Computed values

According to DFT-LDA, wurtzite AlN with Sr on 12.5% of the cation sites and Hf on 12.5% of the cation sites (stress-free, one quasi-random Al36Sr6Hf6N48 cell, lowest unconstrained path found for polarization reversal in 48 formula units) (remark: not checked against measurements) has a ΔE_sw (switching barrier) of 51.2 meV per formula unit. According to r2SCAN meta-GGA, Hf-substituted wurtzite AlN (cation-site fraction 6.25%) with compensating cation vacancies (cation-site fraction 2.08%) ((0001) thin film, in-plane biaxial strain -3%, one Al44Hf3N48 quasirandom supercell, homogeneous ferroelectric switching along the path through the planar h-BN-like configuration) (remark: not checked against measurements) has a ΔE_sw (switching barrier) of 580.0 meV per formula unit, an energy difference between the reversed and initial states at fixed dopant positions of 3.6 meV per formula unit and a P_s = ΔP/2 along the c axis of 142.7 μC/cm2. According to r²SCAN+rVV10, vacancy-compensated Er-doped Pca2₁ HfO2, Er on 6.25% of cation sites and vacancies on 1.56% of O sites ((001) layer under equibiaxial strain of 0%, one Hf30Er2O63 special quasi-random cell, domain-wall-free switching through Pbcm with oxygen displaced across the cation layers) (remark: not checked against measurements) has a ΔE_sw (switching barrier) of 167.1 meV per formula unit, an energy difference between the reversed and initial states at fixed dopant positions of 2.9 meV per formula unit and a P_s = ΔP/2 along the c axis of 67.3 μC/cm2. According to DFT (PBEsol), wurtzite Al0.75Sc0.25N with P on 2.08% of the anion sites (stress-free, one quasi-random Al36Sc12PN47 cell, lowest unconstrained path found for polarization reversal in 48 formula units) (remark: not checked against measurements) has a ΔE_sw (switching barrier) of 66.1 meV per formula unit. At the DFT-LDA level, Ca-Si co-doped wurtzite Al0.75Sc0.25N with 4.17% Ca and 4.17% Si on the cation sites (σ = 0, Al32Sc12Si2Ca2N48 SQS (one configuration), homogeneous P reversal, wurtzite → h-BN-like → inverted wurtzite) (remark: not checked against measurements) shows a ΔE_sw (switching barrier) of 96.6 meV per formula unit, an energy difference between the reversed and initial states at fixed dopant positions of 15.6 meV per formula unit and a P_s = ΔP/2 along the c axis of 114.7 μC/cm2. At the HSE06 on r²SCAN+rVV10 geometries level, polar Pca2₁ orthorhombic Hf0.5Zr0.5O2 (uniform switching through the tetragonal structure, (011) film, ε_biax = +2%, one quasirandom Hf16Zr16O64 cell) (remark: not checked against measurements; the tetragonal structure is distorted) shows a ΔE_sw (switching barrier) of 55.2 meV per formula unit. According to DFT (PBEsol), wurtzite Al0.67Sc0.33N with 4.17% of the anions replaced by P (0 GPa, one Al32Sc16P2N46 quasirandom supercell, lowest of the unconstrained ferroelectric switching paths found, 48 formula units) (remark: not checked against measurements) has a ΔE_sw (switching barrier) of 62.7 meV per formula unit. At the r2SCAN meta-GGA level, Hf0.5Zr0.5O2 (Pca2₁) doped with Ce at 12.5% of the cation sublattice ((111) layer under equibiaxial strain of -2%, one Hf14Zr14Ce4O64 special quasi-random cell, domain-wall-free switching through Pbcm with oxygen displaced across the cation layers) (remark: not checked against measurements) shows a ΔE_sw (switching barrier) of 147.1 meV per formula unit, an energy difference between the reversed and initial states at fixed dopant positions of 8.4 meV per formula unit and a P_s = ΔP/2 along the c axis of 70.8 μC/cm2. According to HSE06 on r²SCAN+rVV10 geometries, polar orthorhombic (Pca21) Hf0.5Zr0.5O2 with N on 3.12% of the anion sites and compensating vacancies on 1.56% of the O sites ((001) film at -2% biaxial strain, one quasi-random Hf16Zr16O61N2 cell, uniform polarization reversal through the tetragonal structure) (remark: not checked against measurements) has a ΔE_sw (switching barrier) of 45.7 meV per formula unit. At the HSE06 on r²SCAN+rVV10 geometries level, wurtzite AlN with Mg on 8.33% of the cation sites and Si on 8.33% of the cation sites ((0001) film at +1% biaxial strain, one quasi-random Al40Mg4Si4N48 cell, lowest unconstrained path found for polarization reversal in 48 formula units) (remark: not checked against measurements) shows a ΔE_sw (switching barrier) of 80.5 meV per formula unit. According to r²SCAN+rVV10, wurtzite GaN with Zn on 37.5% of the cation sites and Mo on 12.5% of the cation sites (stress-free, one quasi-random Ga24Zn18Mo6N48 cell, lowest unconstrained path found for polarization reversal in 48 formula units) (remark: not checked against measurements; a structure wasn't relaxed in its final electronic state; a structure has almost no gap, so the k-mesh may be too coarse; sensitive to the k-mesh or electronic state) has a ΔE_sw (switching barrier) of 81.9 meV per formula unit. According to r²SCAN+rVV10, polar orthorhombic ZrO2 (space group Pca2_1) with 6.25% of the cations replaced by V and 3.12% of the anions replaced by N (0 GPa, one Zr30V2O62N2 quasirandom supercell, lowest of the unconstrained ferroelectric switching paths found, 32 formula units) (remark: not checked against measurements) has a ΔE_sw (switching barrier) of 19.7 meV per formula unit. According to r2SCAN meta-GGA, polar orthorhombic (Pca21) HfO2 with Al on 6.25% of the cation sites and Mo on 3.12% of the cation sites (unstressed, one Hf29Al2MoO64 SQS, uniform polarization inversion, polar → tetragonal → reversed polar) (remark: not checked against measurements; the tetragonal structure is distorted) has a ΔE_sw (switching barrier) of 40.8 meV per formula unit, an energy difference between the reversed and initial states at fixed dopant positions of 10.6 meV per formula unit and a P_s = ΔP/2 along the c axis of 43.7 μC/cm2. At the r2SCAN meta-GGA level, ZrO2 (Pca2₁) doped with Ce at 12.5% of the cation sublattice ((111) epitaxial film, -2% biaxial strain, alloy modeled by one Zr28Ce4O64 SQS, polarization reversal of 32 formula units along the lowest path found without constraints) (remark: not checked against measurements) shows a ΔE_sw (switching barrier) of 8.8 meV per formula unit. At the HSE06 on r²SCAN+rVV10 geometries level, polar orthorhombic ZrO2 (space group Pca2_1) with 3.12% of the cations replaced by Y and 1.56% of the anions replaced by Cl (0 GPa, one Zr31YO63Cl quasirandom supercell, lowest of the unconstrained ferroelectric switching paths found, 32 formula units) (remark: not checked against measurements) shows a ΔE_sw (switching barrier) of 40.0 meV per formula unit. According to DFT-LDA, polar orthorhombic (Pca21) HfO2 with Sc on 6.25% of the cation sites and compensating vacancies on 1.56% of the O sites ((001) film at +1% biaxial strain, one quasi-random Hf30Sc2O63 cell, uniform polarization reversal with oxygen crossing the cation planes, through Pbcm) (remark: not checked against measurements) has a ΔE_sw (switching barrier) of 162.3 meV per formula unit, an energy difference between the reversed and initial states at fixed dopant positions of 1.8 meV per formula unit and a P_s = ΔP/2 along the c axis of 67.2 μC/cm2.